First-principles data

With DFT-HSE06, we obtain for interstitial hydrogen near the interface between amorphous HfO<sub>2</sub> and the underlying amorphous InGaZn<sub>4</sub>O<sub>7</sub> (depth of 3.9 Å in amorphous InGaZn<sub>4</sub>O<sub>7</sub> from interface 2, 1 O neighbor(s) in charge state +1, 2 Zn neighbor(s) in charge state -1) (remark: one site in one model; shallow levels aren't counted) a stable charge state across the a-InGaZn<sub>4</sub>O<sub>7</sub> band gap of 1 e. With DFT-r2SCAN, we obtain for Sn on Zn's site with added H near the interface of amorphous Al2O3 on amorphous InGaZn4O7 (6.8 Å into the amorphous InGaZn4O7 from interface 1) (remark: one site in one model; shallow levels aren't counted) a stable charge state across the a-InGaZn<sub>4</sub>O<sub>7</sub> band gap of 3 e.